Computed values

According to r2SCAN+rVV10, CsTl2Sb2Cl9 (P-3m1) has an energy of formation of -1.3 eV per atom.

At the DFT (r2SCAN) level, orthorhombic Nb₃MnIr₄ (Pmma, orthorhombic) shows an energy of formation of -0.5 eV per atom.

At the DFT (r2SCAN) level, triclinic Na₅Li₃Ti₅O₁₄ (P1, triclinic) shows an energy of formation of -2.8 eV per atom.

At the DFT (r2SCAN) level, tetragonal Ba₆AgIn (I4/mmm, tetragonal) shows an energy of formation of -0.2 eV per atom.

According to DFT (r2SCAN), hexagonal Ni₂Si₃ (P6₃/mmc, hexagonal) has an energy of formation of -0.4 eV per atom.

At the r2SCAN+rVV10 level, triclinic C₁₂H₆N₄O₂S (P1̄, triclinic) shows an energy of formation of 0.0 eV per atom.

According to DFT (r2SCAN), cubic Rb₄NaPu₃O₁₂ (Im3̄m, cubic) has an energy of formation of -2.5 eV per atom.

At the r2SCAN+U level, Co8O2(TeO6)(AsO4)2 (P21/c) shows an energy of formation of -1.4 eV per atom.